Q: What does DFT (PBE) give for BiFe2AlO6 (R3, rhombohedral) (-4.5% equibiaxial strain in (0001), other strain components zero)?
A: The calculated smallest direct gap is 0.522 eV.

Task: estimate the GW (G₀W₀@PBE) result for zinc-blende beryllium telluride.
Answer: calculated smallest direct gap 4.693 eV
In the lab, BeTe (F-43m) shows a smallest direct gap of 4.2 eV.

Q: What does DFT-LDA give for zinc-blende ZnS (F-43m, cubic) (+1% equibiaxial strain in (111), other strain components zero)?
A: The calculated smallest direct gap is 1.933 eV.
Experiment gives unstrained ZnS (sphalerite, F-43m) a band gap of 3.6 eV.

Q: What does DFT (PBE) give for KBiHf2O6 (Amm2, orthorhombic)?
A: The calculated smallest direct gap is 3.828 eV.

Task: estimate the revPBE result for GaAlBN3 (P3m1).
Answer: calculated smallest direct gap 3.239 eV

Q: What does HSE06@PBE give for ordered ZnSe0.5Te0.5 (R3m, rhombohedral)?
A: The calculated smallest direct gap is 1.421 eV.
Measurements on ZnSe0.5Te0.5 (alloy, F-43m) find a band gap of 2.12 eV.

Task: estimate the r2SCAN meta-GGA result for a nanosheet of PbCl2 (plumbous chloride) (in the PbBr2 lattice).
Answer: calculated smallest direct gap 4.109 eV

Q: What does LDA (VWN) give for ZrSn3Se8 (P-3m1, trigonal)?
A: The calculated smallest direct gap is 0.642 eV.